Computed values

mTASK predicts that RbCr5S8 [C2/m] (+1.5% biaxial strain in the (001) plane, other dimensions held) has a highest spin moment of any atom of 3.442 μ_B.